Y₄CoAg (C2/c, No. 15), (110) slab, 13.5 Å film by GGA-PBEsol -> surface energy 0.9 J/m2
NiCuAl2 (R3m), (11-20) surface, 4.1 Å film by HSE (remark: doubtful: it includes the strain energy of another functional's geometry) -> surface energy 1.4 J/m2
Cd₃Se₂Te (Imm2, No. 44), (010) slab, 19.8 Å film by PET-OMat-S (machine-learned potential) -> surface energy 0.3 J/m2
ZrSnS4 (Imma), (110) surface, 7.7 Å film by MACE-MPA-0 (machine-learned potential) -> surface energy 0.4 J/m2
Au₃Cu (I4/mmm, No. 139), (100) slab, 7.9 Å film by MACE-MPA-0 (machine-learned potential) -> surface energy 0.9 J/m2
CaMg2Cu4 (I4/mmm), (100) surface, 9.9 Å film by r2SCAN+rVV10 (remark: doubtful: it includes the strain energy of another functional's geometry) -> surface energy 1.4 J/m2
tetragonal CsTcO₄, (001) slab, 13.9 Å film by SOGGA (remark: doubtful: it includes the strain energy of another functional's geometry) -> surface energy 0.1 J/m2
HfZr₂Ag (P4/mmm, No. 123), (110) slab, 11.1 Å film by r2SCAN+D3(BJ)-ATM -> surface energy 2.0 J/m2